Calculated properties

We ran DFT-PBEsol on Ca2S3O3 [C2] and found that its ΔEf is -1.49 eV atom⁻¹.

We ran PET-MAD-S 1.6 (machine-learned potential) on Cu2ZnSnSe4 [I-42m] and found that its ΔEf is -0.48 eV atom⁻¹. In the lab, Cu2ZnSnSe4 (I-4) shows a formation enthalpy of -391.91 kJ/mol, or -0.50773 eV/atom (298 K, calorimetry from elements).

We ran DFT-r2SCAN on Au3Zn [Cmmm] and found that its ΔEf is -0.10 eV atom⁻¹.

We ran DFT-r2SCAN on CaMg2PAs [P3m1] and found that its ΔEf is -1.14 eV atom⁻¹.

We ran optB88-vdW on Hf4AgC2S [P-6m2] and found that its ΔEf is -1.02 eV atom⁻¹.

When LiRbS [P4_2/mmc] is calculated with r2SCAN+rVV10 (remark: doubtful: it includes the strain energy of another functional's geometry), the ΔEf is -1.01 eV atom⁻¹.

When Sn7C [Pm] is calculated with optB88-vdW, the ΔEf is 0.38 eV atom⁻¹.

When CsBeBr3 [Cmc2_1] is calculated with PET-OMat-S+D3(BJ) (machine-learned potential) (remark: doubtful: it relaxed to a cell whose proportions differ from the given one's by over 8%), the ΔEf is -1.62 eV atom⁻¹.

When Mg2Pb4S5Se [Pmm2] is calculated with r2SCAN+SOC, the ΔEf is -0.86 eV atom⁻¹.

When Ge5SSeTe3 [R3m] is calculated with rev-vdW-DF2 (remark: doubtful: it includes the strain energy of another functional's geometry), the ΔEf is -0.02 eV atom⁻¹.

We ran DFT-r2SCAN on RbAuTeSe2 [C2/c] and found that its ΔEf is -0.55 eV atom⁻¹.

When Zn5Se2Te3 [I-4m2] is calculated with DFT-HSE06, the ΔEf is -0.70 eV atom⁻¹.

We ran DFT-PBEsol on MgSeO4 [Pmn2_1] and found that its ΔEf is -1.47 eV atom⁻¹. As measured, MgSeO4 (phase not stated) has a formation enthalpy of -968.51 kJ/mol (298 K).

We ran DFT-PBEsol on Lu2Pd2Ge [Immm] and found that its ΔEf is -0.87 eV atom⁻¹.

We ran PBEsol+D3(BJ) on K3BrI2 [P-3m1] and found that its ΔEf is -1.88 eV atom⁻¹.

When BeCa3O4 [I-42m] is calculated with DFT-r2SCAN, the ΔEf is -2.84 eV atom⁻¹.

We ran MACE-MPA-0 (machine-learned potential) on NbIrTiAl [F-43m] (remark: not the ground state) and found that its ΔEf is -0.47 eV atom⁻¹.

When CuAg2SnTe4 [I-42m] is calculated with WC (remark: doubtful: it includes the strain energy of another functional's geometry), the ΔEf is -0.04 eV atom⁻¹.

When CrPdFe3Ni [R3m] is calculated with AM05 (remark: doubtful: it includes the strain energy of another functional's geometry), the ΔEf is 0.33 eV atom⁻¹.

We ran DFT-HSE06 on AuTaO3 [R-3c] and found that its ΔEf is -1.73 eV atom⁻¹.

We ran DFT-HSE06 on CaPtNiSi2 [I-4m2] and found that its ΔEf is -0.81 eV atom⁻¹.

When Ag2Tl [Cm] is calculated with BEEF-vdW, the ΔEf is 0.12 eV atom⁻¹.

We ran DFT-HSE06 on Zn4GaSn [Pmmm] (remark: doubtful: it includes the strain energy of another functional's geometry) and found that its ΔEf is 0.12 eV atom⁻¹.

When SrZnPd2Ga [I-4m2] is calculated with DFT-PBEsol, the ΔEf is -0.58 eV atom⁻¹.

When HfTi5N6 [P4/mmm] is calculated with DFT-HSE06, the ΔEf is -1.80 eV atom⁻¹.

When Zn4Se3Te [Pmm2] is calculated with rVV10, the ΔEf is -0.43 eV atom⁻¹.

We ran DFT-PBEsol on Lu3ScS4F4 [I4mm] and found that its ΔEf is -2.91 eV atom⁻¹.

When BaCuZnIn [R3m] is calculated with BLYP, the ΔEf is -0.27 eV atom⁻¹.

We ran r2SCAN+rVV10 on AuCu2Zn [I-4m2] and found that its ΔEf is -0.13 eV atom⁻¹.

When Cu3C [P6322] is calculated with DFT-PBEsol, the ΔEf is 0.59 eV atom⁻¹.

When PbTiSe3 [P-1] is calculated with DFT-r2SCAN, the ΔEf is -0.94 eV atom⁻¹.

When Ca2Ga2O5 [Fmmm] is calculated with SevenNet-l3i5 (machine-learned potential), the ΔEf is -2.37 eV atom⁻¹.